Compound; Case; Functional; Remark; Change in n-type Schottky barrier height (doped − undoped) [eV]
substitutional F on the O site at the Pt(110)/β-Ga₂O₃(100) interface; at a coverage of 0.94 × 10¹⁴ atoms cm⁻²; r²SCAN; "an idealized interface; this method failed its lab check on Si and Ge"; -0.15
As in place of Si at the interface of NiSi2(001) on Si(001); 1.69×10¹⁴ per cm²; HSE06; "the Fermi level reaches a band edge; an idealized interface; the same calculation in r2SCAN failed its lab check"; -0.37
C49-TiSi₂(010)/Si(001):Ge_Si, interface site; at a coverage of 1.69 × 10¹⁴ atoms cm⁻²; r²SCAN; "an idealized interface; this method failed its lab check"; 0.01
O in an interstitial site at the interface between NiGe(010) and the Ge(001) substrate; at a coverage of 0.78 × 10¹⁴ atoms cm⁻²; r²SCAN; "another sort of site lies lower; the Fermi level reaches a band edge; an idealized interface; this method failed its lab check"; -0.02
Ti₅Si₃(0001)/Si(111) contact with C dopant atoms on interfacial Si sites; at a coverage of 1.95 × 10¹⁴ atoms cm⁻²; r²SCAN; "another sort of site lies lower; a lone dopant may differ; an idealized interface; this method failed its lab check"; -0.07
Be_In substitutional defect at the interface between Au(001) and InP(001); at a coverage of 1.43 × 10¹⁴ atoms cm⁻²; HSE06; "an idealized interface; the same calculation in r2SCAN failed its lab check on Si and Ge"; 0.51
Sb_Si at the B-type NiSi₂/Si(111) interface; at a coverage of 1.95 × 10¹⁴ atoms cm⁻²; HSE06; "a nearly equal site gives another shift; a lone dopant may differ; an idealized interface; the same calculation in r2SCAN failed its lab check"; -0.36
B_Si substitutional impurity at the CoSi₂(110)∥Si(110) interface; at a coverage of 1.59 × 10¹⁴ atoms cm⁻²; HSE06; "another sort of site lies lower; an idealized interface; the same calculation in r2SCAN failed its lab check"; 0.54